r2SCAN gives Sc3Co2In3 in P-62m a states at the Fermi level per eV per atom of its element (Sc 3d) of 0.57, a states at the Fermi level per eV per atom of its element (Co 3d) of 0.61, a states at the Fermi level per eV per atom of its element (In 5s) of 0.027 and a states at the Fermi level per eV per atom of its element (In 5p) of 0.38. r2SCAN predicts that PtLuP in P-6m2, no. 187 has a permittivity at 633 nm (ε1) of 3.4 and a permittivity at 633 nm (ε2) of 15.